Calculated properties

Compound; Space group; System; Theory; Remark; Result
TaV₂C₂; R-3m; -; r2SCAN-L; -; ΔE_f -0.59 eV atom⁻¹
Pd₂Zn₃; P-3m1; -; PET-OMat-S (machine-learned potential); -; volume per atom 16.5 Å³ per atom
CaMgZnAl; F-43m; at 3 GPa; LAK; -; "average DOS within approximately ±0.2 eV of the Fermi level 0.260 states/eV per atom; average v_F 10.39 10⁵ m/s"
L11 PtPd; -; -; DFT (r2SCAN); -; "average DOS within approximately ±0.2 eV of the Fermi level 1.821 states/eV per atom; average v_F 3.542 10⁵ m/s; shear modulus (VRH average) 58.35 GPa; Hill-averaged Young's modulus 161.5 GPa; elastic constant C11 337.5 GPa; elastic constant C12 191.6 GPa"
Rb₂HgF₆; Fm-3m; -; hybrid DFT (HSE06); -; volume per atom 19.1 Å³ per atom
CsRbTl₂Hg₂S₄; P2; +1% equibiaxial strain in (001); DFT (r2SCAN); -; volume per atom 35.4 Å³ per atom
RbBeP; P-6m2; -; DFT-PBEsol; doubtful; "average ε_∞ 6.673; directionally averaged lattice thermal conductivity κ_L at 300 K 13.14 W/m-K; lattice contribution to the thermal conductivity normal to the c axis at 300 K 17.21 W/m-K; c-axis lattice thermal conductivity at 300 K 4.994 W/m-K; orientation-averaged phonon thermal conductivity at 300 K for isotopically pure material 13.18 W/m-K; isotropically averaged refractive index n(λ → ∞) 2.583"
CaHfIr₂Al; I-4m2; -; DFT (r2SCAN); -; "300 K lattice-scattering resistivity in the basal plane 28.38 μΩ cm; phonon-limited resistivity along the c axis at 300 K 21.88 μΩ cm; electron-phonon coupling constant λ 0.293; electron MFP at 300 K 7.720 nm"